When one impact of a neutral 6.8 eV Xe atom on Pt(111) without adsorbates (impact at 45° to the surface normal on a slab at 0 K, incoming line at perpendicular distances of 0.70 and 1.57 Å from two uppermost Pt atoms) is calculated with r2SCAN molecular dynamics (remark: not checked against measurements; one trajectory, not a mean), the kinetic energy of the scattered Xe is 3.28 eV, the E_f/Ei of the scattered Xe is 48.3 %, the outgoing angle of the reflected xenon atom with respect to the surface normal is 45 ° and the θ_scat of reflected Xe (measured from the incident direction) is 91 °.